Ca2CN2F2 (space group P-3m1) by DFT-PBEsol -> mean long-wavelength refractive index 1.673, optical birefringence (extraordinary minus ordinary) 0.210
Mg4Zn4S5Se3 (space group P3m1) by DFT-PBEsol -> mean long-wavelength refractive index 2.326
MgCdO2 (space group Pmmn) by DFT-PBEsol -> mean long-wavelength refractive index 2.198
tetragonal CsLi$_2$RbSe$_2$ (space group P4mm) by DFT-PBEsol -> mean long-wavelength refractive index 2.097, optical birefringence (extraordinary minus ordinary) -0.066
SiO2 (space group C2221), +4.5% uniaxial strain along [001] by DFT-r2SCAN -> mean long-wavelength refractive index 1.445 [experiment: unstrained SiO2 (tridymite): refractive index 1.47 (average)]
monoclinic CGa$_3$N$_3$Sn (space group Pm) by DFT-r2SCAN (remark: doubtful: two programs disagree under PBEsol) -> mean long-wavelength refractive index 2.552
GaN, ε$_{biax}$ = +2% in the (11$\bar{2}$0) plane by DFT-PBEsol -> mean long-wavelength refractive index 2.471 [experiment: unstrained GaN (wurtzite, P63mc): refractive index 2.3 (300 K)]
CsCu3S2 (space group P-3m1) by DFT-PBEsol -> mean long-wavelength refractive index 2.318
orthorhombic AsMg$_2$N$_3$ (space group Cmc2$_1$) by DFT-PBEsol -> mean long-wavelength refractive index 2.189
trigonal LiO$_2$RbZn (space group P3m1) by DFT-PBEsol -> mean long-wavelength refractive index 1.972
trigonal LiTe$_2$Y (space group P$\bar{3}$m1) by DFT-PBEsol -> mean long-wavelength refractive index 3.162
cubic PbPtZr (space group F$\bar{4}$3m) by DFT-PBEsol -> mean long-wavelength refractive index 4.434, optical birefringence (extraordinary minus ordinary) 0.000
tetragonal Cu$_2$S$_4$SiSr (space group I$\bar{4}$2m) by DFT-PBEsol -> mean long-wavelength refractive index 2.725
trigonal Al$_4$BaO$_8$Sr (space group P$\bar{3}$1m) by DFT-PBEsol -> mean long-wavelength refractive index 1.776, optical birefringence (extraordinary minus ordinary) -0.029
orthorhombic MgN$_6$ (space group Fddd) by DFT-PBEsol -> mean long-wavelength refractive index 1.501
CaSn2Se3 (space group Immm), +1.5% shear strain between [001] and [010] by r2SCAN+D3(BJ) (remark: doubtful) -> mean long-wavelength refractive index 3.976